DFT results

gaseous Hf(OtBu)4, name: tetrakis(tert-butoxo)hafnium; ωB97M-V//ωB97X-D3(BJ); energy change of the cation on relaxation from the neutral geometry -0.68 eV
gaseous OCH2CF3, name: 2,2,2-trifluoroethoxyl radical; ωB97M-V//ωB97X-D3(BJ) (remark: not checked against measurements); VIE 11.55 eV; adiabatic IE with rearrangement upon ionization 7.79 eV; vertical electron affinity (VEA) 2.24 eV; vertical detachment energy of the anion 2.65 eV